When HfGeO4 (I4_1/a, no. 88) is calculated with r2SCAN, the calculated smallest direct gap is 5.066 eV.
When the (11-20) facet of ordered PbS0.6Se0.4 (R-3m, no. 166) (film 6.3 angstroms in thickness) is calculated with PBEsol, the work function is 4.3 eV.
When TiNiSi2 (Pmmn) is calculated with PBEsol, the density of states within about 0.2 eV of the Fermi level is 0.341 states/eV per atom.
We ran AM05 on Na3Li3ZnGa2 (Cm) (remark: doubtful: it includes the strain energy of another functional's geometry) and found that its formation energy is 0.0 eV per atom.
We ran HSE06 on a sheet of BiSb3Te6 (Cm) (2 layers) and found that its ionization energy is 4.9 eV.
When FeSbO4 (Cmmm) is calculated with LDA+U, the largest spin moment on one atom is 4.122 μB.
We ran r2SCAN on an oxygen dopant on a nitrogen site (next to 3 Al and 1 Ga) in ordered Ga0.5Al0.5N (P3m1, no. 156) (substitution level 1/18) and found that its calculated widest gap near the Fermi level is 2.946 eV and its calculated gap between filled and empty levels is 0.000 eV.
When a sheet of Sb3GaSe4Te2 (Cm) (2 layers) is calculated with r2SCAN, the calculated band gap is 0.2 eV.
We ran LDA on a sheet of As2Te3 (C2/m) (3 layers) and found that its electron affinity is 4.4 eV.
When a neutral Ge vacancy in Si4GeC3 (P-43m) (32-atom cell) is calculated with PBEsol (remark: doubtful), the density of states within about 0.4 eV of the Fermi level is 0.164 states/eV per atom.
When an aluminum dopant on a tin site in half-Heusler ZrPdSn (substitution level 1/8) is calculated with r2SCAN+D3(BJ), the substitution energy is 1.0 eV.
We ran LDA on a neutral vacancy on the zinc sublattice in MoSi2-type Ti2Zn (27-atom simulation cell, Zn-rich chemical potentials) (remark: doubtful: it includes the strain energy of another functional's geometry) and found that its formation energy is 2.1 eV.